Calculated properties

[BEEF-vdW] KNaPH (space group P3m1): atomic volume = 24.3 Å^3/atom
[PET-OMat-S (machine-learned potential)] Cr3NbV2N6 (space group P3m1): wavenumber of the lowest-lying optical phonon at the Brillouin zone centre (negative if imaginary) = 74.43 cm^-1
[r2SCAN] Pt3Se (space group Cmcm): density of states N(E) averaged over approximately E_F ± 0.2 eV = 0.666 states/eV per atom
[HSE06] Y3Zn2Ga (space group P-3m1): atomic volume = 23.0 Å^3/atom
[SCAN] BePbPSb (space group Cc), keeping the BeSnPSb lattice: density of states N(E) averaged over approximately E_F ± 0.2 eV = 0.087 states/eV per atom
[r²SCAN-L] TiFePd2 (space group I4/mmm): ΔH_f = -0.37 eV per atom
[r2SCAN] Ir7Al3 (space group C2/m), ε_biax = +2% in the (010) plane, all other strains zero: mean NN distance = 2.545 Å, shortest Ir nearest-neighbour distance = 2.536 Å, longest Ir bond length in the first coordination shell = 3.046 Å
[r2SCAN] KAg3ZrSe2S2 (space group Cmm2): atomic volume = 27.9 Å^3/atom
[HSE06] Li5NCl2 (space group Immm): calculated minimum vertical band gap = 3.731 eV, harmonic average of the effective mass of holes over crystal directions = 3.312 mₑ
[PET-OMat-S (machine-learned potential)] V3W2Al (space group P4/mmm): wavenumber of the lowest-lying optical phonon at the Brillouin zone centre (negative if imaginary) = 97.59 cm^-1
[HSEsol] Sc4SSeTe4 (space group Cm): calculated VBM–CBM gap = 1.23 eV
[PBEsol] LiNbO3-type TiMnO3, -1.6% (0001) biaxial strain: calculated VBM–CBM gap = 0.65 eV